Simulation summary

DFT-r2SCAN gives Pb replacing Si (Pb_Si) (4-fold site) in La2TiRh4Si3 in C222 (1 out of 9) a lattice constant a of 5.890 Å, a lattice constant b of 5.889 Å, a lattice constant c of 10.55 Å, a mean distance from the doped site to its 4 nearest neighbours of 2.737 Å and a change in volume per atom of 2.260 %.